Calculated properties

| compound | symmetry | case | method | result |
|---|---|---|---|---|
| Co3Pt | Pm-3m | - | SevenNet-l3i5 (machine-learned potential) | volume per atom 12.2 A^3/atom |
| MgPdO3 | P6_322, No. 182 | - | RPA@r²SCAN | ΔHf -1.33 eV atom⁻¹ |
| Pd2Pt2Ge | Pm, No. 6 | - | MACE-MPA-0 (machine-learned potential) | volume per atom 16.3 A^3/atom |
| Mg3HgS3Te | Pmm2 | - | r²SCANh | calculated smallest direct gap 1.821 eV |
| MoWReS5Te | Cm | - | LAK | density of states N(E) averaged over approximately EF ± 0.4 eV 0.302 states/eV per atom |
| BaSbAs | Amm2, No. 38 | at 4.5 GPa | DFT (LDA) | calculated electronic band gap 0.00 eV |
| ordered Mg0.5Hg0.5O | R-3m, No. 166 | - | DFT-PBEsol | hole eff. mass (directional harmonic avg.) 1.297 m0; shear modulus (VRH average) 29.42 GPa; Young's modulus (Voigt–Reuss–Hill average) 80.60 GPa; elastic stiffness c11 143.8 GPa; elastic stiffness c12 48.10 GPa |
| Mg2WPt3 | P4/mmm, No. 123 | - | DFT (r2SCAN) | density of states N(E) averaged over approximately EF ± 0.2 eV 0.360 states/eV per atom; directionally averaged bare plasma frequency 5.654 eV; free-carrier plasma energy in the ab plane 6.153 eV; intraband plasma frequency ωp (E ∥ c) 4.492 eV; bulk resistivity × MFP, directional mean 12.77 10⁻¹⁶ Ω m²; ρλ figure of merit for basal-plane transport 11.10 10⁻¹⁶ Ω m² |